DFT results

[DFT-PBEsol] tetragonal AlRu4Ta3 in #123: volume = 15 Å³ per atom
[optB88-vdW] tetragonal Nb5Se4 in #87, gallium substitutional on niobium (Ga_Nb) (7-fold site), 1 in 15: density of states within about 0.4 eV of the Fermi level = 0.536 states/eV per atom
[DD-RSH-CAM] 3R β-CCuNS in #160, nickel substitutional on copper (Ni_Cu), 1 in 8: theoretical gap between filled and empty levels = 0.000 eV, net spin moment of the cell = 1 μB, largest spin moment on one atom = 1.284 μB
[DFT-HSE06] monoclinic CoNi6RuSi8 in #6, aluminum substitutional on silicon (Al_Si) (site 7 of 8), 1 in 16: substitution energy = 0.1 eV